First-principles data

MoSeCl3 (space group C2/c, No. 15), at 300 K by r²SCAN+U+rVV10 → single-grain lattice thermal conductivity κ_l (a axis, 100 nm grain) 1.1 W/m-K, b-axis κ_ph within one 100 nm crystallite 0.58 W/m-K, lattice contribution to the thermal conductivity along c within one grain of size 100 nm 1.4 W/m-K
Y2TlCsS4 (space group P-6m2, No. 187), at 300 K by r²SCAN+rVV10 → single-grain lattice thermal conductivity κ_l (a axis, 100 nm grain) 2.7 W/m-K, b-axis κ_ph within one 100 nm crystallite 2.7 W/m-K, lattice contribution to the thermal conductivity along c within one grain of size 100 nm 0.62 W/m-K
calcite-type AlBO3, at 600 K by r2SCAN → single-grain lattice thermal conductivity κ_l (a axis, 100 nm grain) 16 W/m-K, b-axis κ_ph within one 100 nm crystallite 16 W/m-K, lattice contribution to the thermal conductivity along c within one grain of size 100 nm 14 W/m-K
Pt2SrO6 (space group P-31m, No. 162), at 600 K by r2SCAN (remark: metallic, and in good metals electrons carry most of the heat; the lattice part leaves out scattering by electrons, so may be too high) → single-grain lattice thermal conductivity κ_l (a axis, 100 nm grain) 3.7 W/m-K, b-axis κ_ph within one 100 nm crystallite 3.7 W/m-K, lattice contribution to the thermal conductivity along c within one grain of size 100 nm 1.3 W/m-K
HfBaS3 (space group Pnma, No. 62), at 300 K by r2SCAN → single-grain lattice thermal conductivity κ_l (a axis, 100 nm grain) 1.5 W/m-K, b-axis κ_ph within one 100 nm crystallite 1.5 W/m-K, lattice contribution to the thermal conductivity along c within one grain of size 100 nm 1.4 W/m-K
Ca3TeO6 (space group P21/c, No. 14), at 300 K by r2SCAN → single-grain lattice thermal conductivity κ_l (a axis, 100 nm grain) 2.5 W/m-K, b-axis κ_ph within one 100 nm crystallite 2.7 W/m-K, lattice contribution to the thermal conductivity along c within one grain of size 100 nm 2.5 W/m-K
CaSO4 (space group P6422, No. 181), at 300 K by r2SCAN → single-grain lattice thermal conductivity κ_l (a axis, 100 nm grain) 1.8 W/m-K, b-axis κ_ph within one 100 nm crystallite 1.8 W/m-K, lattice contribution to the thermal conductivity along c within one grain of size 100 nm 2.7 W/m-K
Ta7LaO19 (space group P-6c2, No. 188), at 300 K by r2SCAN → single-grain lattice thermal conductivity κ_l (a axis, 100 nm grain) 1.2 W/m-K, b-axis κ_ph within one 100 nm crystallite 1.2 W/m-K, lattice contribution to the thermal conductivity along c within one grain of size 100 nm 2.0 W/m-K
NiFe2P2O8 (space group P21/c, No. 14), at 300 K by r²SCAN+U → single-grain lattice thermal conductivity κ_l (a axis, 100 nm grain) 3.8 W/m-K, b-axis κ_ph within one 100 nm crystallite 5.3 W/m-K, lattice contribution to the thermal conductivity along c within one grain of size 100 nm 3.7 W/m-K
GdF3 (space group Pnma), at 300 K by r2SCAN → single-grain lattice thermal conductivity κ_l (a axis, 100 nm grain) 3.4 W/m-K, b-axis κ_ph within one 100 nm crystallite 3.3 W/m-K, lattice contribution to the thermal conductivity along c within one grain of size 100 nm 2.6 W/m-K
CuGeF6 (space group P-1, No. 2), at 600 K by r2SCAN → single-grain lattice thermal conductivity κ_l (a axis, 100 nm grain) 2.6 W/m-K, b-axis κ_ph within one 100 nm crystallite 2.0 W/m-K, lattice contribution to the thermal conductivity along c within one grain of size 100 nm 3.2 W/m-K
MgBa3Ge2 (space group Ibam, No. 72), at 600 K by r2SCAN → single-grain lattice thermal conductivity κ_l (a axis, 100 nm grain) 0.51 W/m-K, b-axis κ_ph within one 100 nm crystallite 0.48 W/m-K, lattice contribution to the thermal conductivity along c within one grain of size 100 nm 0.53 W/m-K
AlGaMnSe4 (space group I-4, No. 82), at 300 K by r²SCAN+rVV10 → single-grain lattice thermal conductivity κ_l (a axis, 100 nm grain) 3.2 W/m-K, b-axis κ_ph within one 100 nm crystallite 3.2 W/m-K, lattice contribution to the thermal conductivity along c within one grain of size 100 nm 4.2 W/m-K
DyAl3B4O12 (space group R32, No. 155), at 600 K by r2SCAN → single-grain lattice thermal conductivity κ_l (a axis, 100 nm grain) 4.8 W/m-K, b-axis κ_ph within one 100 nm crystallite 4.8 W/m-K, lattice contribution to the thermal conductivity along c within one grain of size 100 nm 4.4 W/m-K
Ba3NiNb2O9 (space group P-3m1), at 300 K by r²SCAN+U → single-grain lattice thermal conductivity κ_l (a axis, 100 nm grain) 3.8 W/m-K, b-axis κ_ph within one 100 nm crystallite 3.8 W/m-K, lattice contribution to the thermal conductivity along c within one grain of size 100 nm 3.2 W/m-K
AlGaMgTe2Se2 (space group C2, No. 5), at 300 K by r²SCAN+rVV10 → single-grain lattice thermal conductivity κ_l (a axis, 100 nm grain) 2.9 W/m-K, b-axis κ_ph within one 100 nm crystallite 3.3 W/m-K, lattice contribution to the thermal conductivity along c within one grain of size 100 nm 2.8 W/m-K
HfY2S5 (space group Pnma, No. 62), at 300 K by r2SCAN → single-grain lattice thermal conductivity κ_l (a axis, 100 nm grain) 1.8 W/m-K, b-axis κ_ph within one 100 nm crystallite 2.6 W/m-K, lattice contribution to the thermal conductivity along c within one grain of size 100 nm 2.4 W/m-K
BiAl2P (space group I-42d, No. 122), at 300 K by r²SCAN+rVV10 → single-grain lattice thermal conductivity κ_l (a axis, 100 nm grain) 5.5 W/m-K, b-axis κ_ph within one 100 nm crystallite 5.5 W/m-K, lattice contribution to the thermal conductivity along c within one grain of size 100 nm 4.8 W/m-K
AlInCu2Se4 (space group I-42m, No. 121), at 300 K by r2SCAN → single-grain lattice thermal conductivity κ_l (a axis, 100 nm grain) 2.4 W/m-K, b-axis κ_ph within one 100 nm crystallite 2.4 W/m-K, lattice contribution to the thermal conductivity along c within one grain of size 100 nm 1.8 W/m-K
Ag2B2Se3S (space group C2, No. 5), at 300 K by r2SCAN → single-grain lattice thermal conductivity κ_l (a axis, 100 nm grain) 0.74 W/m-K, b-axis κ_ph within one 100 nm crystallite 0.93 W/m-K, lattice contribution to the thermal conductivity along c within one grain of size 100 nm 0.90 W/m-K
Na3Ca3AlSb4 (space group P63mc), at 300 K by r²SCAN+rVV10 → single-grain lattice thermal conductivity κ_l (a axis, 100 nm grain) 0.70 W/m-K, b-axis κ_ph within one 100 nm crystallite 0.70 W/m-K, lattice contribution to the thermal conductivity along c within one grain of size 100 nm 0.75 W/m-K
Tb2TiO5 (space group Pnma), at 300 K by r2SCAN → single-grain lattice thermal conductivity κ_l (a axis, 100 nm grain) 3.1 W/m-K, b-axis κ_ph within one 100 nm crystallite 6.3 W/m-K, lattice contribution to the thermal conductivity along c within one grain of size 100 nm 3.3 W/m-K
Fe3Si2O8 (space group P21/c), at 600 K by r²SCAN+U → single-grain lattice thermal conductivity κ_l (a axis, 100 nm grain) 2.9 W/m-K, b-axis κ_ph within one 100 nm crystallite 3.3 W/m-K, lattice contribution to the thermal conductivity along c within one grain of size 100 nm 3.0 W/m-K
Mg4NF5 (space group C2/m, No. 12), at 300 K by r2SCAN → single-grain lattice thermal conductivity κ_l (a axis, 100 nm grain) 1.9 W/m-K, b-axis κ_ph within one 100 nm crystallite 4.0 W/m-K, lattice contribution to the thermal conductivity along c within one grain of size 100 nm 1.5 W/m-K